Calculated properties

Formula & Case & Theory & Remark & Shortest bond length N-H [Å] & Longest bond length N-H [Å] & Bond length N-Hf [Å] & Hydrogen-bond length from H to its acceptor (donated to N) [Å] & Hydrogen-bond length from H to its acceptor (donated to F) [Å] & Height above the adsorbate-free surface's top heavy atom [Å] \\
\hline
β-Si$_3$N$_4$ (0001) facet functionalized with NH$_2$ at 6.0/nm² and NH at 6.0/nm² & N atom (in F5H5HfN3W; bonded to 3 H and Hf; donating an H bond to F, donating an H bond to N) of the adsorbed product of the step Hf-N-H* + WF6 → Hf-N-WF5* + HF (earlier: HfCl4 binds at N-H and loses Cl as HCl, then NH3 replaces the grafted group's Cl with NH2, releasing HCl (three times)), coverage = 0.67/nm2 & r2SCAN+rVV10 & the product may have lower forms & 1.01 & 1.03 & 2.33 & 2.08 & 1.95 & 2.1 \\